Calculated properties

compound & symmetry & theory & remark & ΔE$_f$ [eV atom⁻¹] \\
\hline
PdCo$_2$Ti$_3$Si$_3$ & Cm, monoclinic & GAM & doubtful: it includes the strain energy of another functional's geometry & -0.16 \\